DFT results

* monoclinic Sc2Ga2SiO8 (C2/m, No. 12): SevenNet-0 (machine-learned potential) lowest optical phonon frequency at Γ (imaginary shown as negative) 81.38 cm^-1
* Th3Si2 (P4/mbm), +2% biaxial strain in the (100) plane: GGA-PBEsol lowest optical phonon frequency at Γ (imaginary shown as negative) 63.24 cm^-1
* trigonal Ge5Si (P-3m1, No. 164), -1% (0001) biaxial strain: Tersoff (force field) lowest optical phonon frequency at Γ (imaginary shown as negative) 54.79 cm^-1
* trigonal Ga2AlN3 (P-3m1, No. 164), pressurized to 3 GPa: SevenNet-l3i5 (machine-learned potential) lowest optical phonon frequency at Γ (imaginary shown as negative) 97.37 cm^-1
* orthorhombic ordered In0.5Ga0.5N (Pmc2_1, No. 26), -1.5% strain applied along the [010] axis: GFN1-xTB (tight binding) lowest optical phonon frequency at Γ (imaginary shown as negative) 68.97 cm^-1
* rhombohedral ordered Cd0.5Hg0.5Se0.5Te0.5 (R3m, No. 160), pressurized to 2 GPa: LDA lowest optical phonon frequency at Γ (imaginary shown as negative) 19.01 cm^-1
* trigonal Se (P3221), -3% uniaxial strain along [1-100]: PBE+D3(BJ) lowest optical phonon frequency at Γ (imaginary shown as negative) 127.2 cm^-1
* Sr3Hf2TaO9 (P4/mmm): MACE-MPA-0 (machine-learned potential) lowest optical phonon frequency at Γ (imaginary shown as negative) -27.95 cm^-1
* cubic CuCd (Pm-3m, No. 221), +1.5% biaxial strain in (001), no Poisson relaxation: GGA-PBEsol lowest optical phonon frequency at Γ (imaginary shown as negative) 155.0 cm^-1
* trigonal GeSi2 (P-3m1, No. 164), +2.4% strain along [1-100], no Poisson relaxation: GGA-PBEsol lowest optical phonon frequency at Γ (imaginary shown as negative) 69.27 cm^-1
* cubic ScHF (F-43m, No. 216): SevenNet-0 (machine-learned potential) lowest optical phonon frequency at Γ (imaginary shown as negative) 49.37 cm^-1
* SnGeSi3 (R3m): MACE-MPA-0 (machine-learned potential) lowest optical phonon frequency at Γ (imaginary shown as negative) 45.90 cm^-1
* ZnSiN2 (R3m), -2.25% uniaxial strain along [11-20]: GGA-PBEsol lowest optical phonon frequency at Γ (imaginary shown as negative) 156.8 cm^-1
* orthorhombic Ga2AlNAs2 (Imm2, No. 44): MACE-MPA-0+D3(BJ) (machine-learned potential) (remark: doubtful: it relaxed to a cell whose proportions differ from the given one's by over 8%) lowest optical phonon frequency at Γ (imaginary shown as negative) 67.50 cm^-1
* 2H-PbI2 (P-3m1), -1.5% biaxial strain in the (0001) plane: rev-vdW-DF2 lowest optical phonon frequency at Γ (imaginary shown as negative) 62.88 cm^-1
* rhombohedral ordered Cd0.5Zn0.5GeO3 (R3, No. 146): MACE-MPA-0 (machine-learned potential) lowest optical phonon frequency at Γ (imaginary shown as negative) 85.43 cm^-1
* wurtzite gallium mononitride (P6_3mc, No. 186), constrained to the AlN lattice: LDA lowest optical phonon frequency at Γ (imaginary shown as negative) 134.0 cm^-1, average ε∞ 5.361, directionally averaged long-wavelength refractive index 2.315, birefringence (ne − no) 0.019 [expt.: unstrained GaN (hexagonal, P63mc): refractive index = 2.4; unstrained GaN (wurtzite, P63mc): electronic permittivity = 5.4]
* FeSi-type RuGe: GGA-PBE lowest optical phonon frequency at Γ (imaginary shown as negative) 114.0 cm^-1
* hexagonal NbGa2 (P6/mmm, No. 191): PET-OMAD-S (machine-learned potential) lowest optical phonon frequency at Γ (imaginary shown as negative) 81.06 cm^-1
* rhombohedral palladium (Pd) (R-3m, No. 166): GFN1-xTB (tight binding) lowest optical phonon frequency at Γ (imaginary shown as negative) 51.67 cm^-1
* KNbO3 (Pm-3m): GGA-PBEsol lowest optical phonon frequency at Γ (imaginary shown as negative) -196.8 cm^-1
* cubic titanium orthosilicate (TiSiO4) (F-43m, No. 216): MACE-MPA-0 (machine-learned potential) lowest optical phonon frequency at Γ (imaginary shown as negative) -57.96 cm^-1
* SnSiGe2 (P-4m2), -1% uniaxial strain along [100]: LDA lowest optical phonon frequency at Γ (imaginary shown as negative) 45.08 cm^-1
* tetragonal ordered Hf0.25Zr0.75O2 (I-42m, No. 121), pressurized to 6 GPa: GGA-PBEsol lowest optical phonon frequency at Γ (imaginary shown as negative) 106.8 cm^-1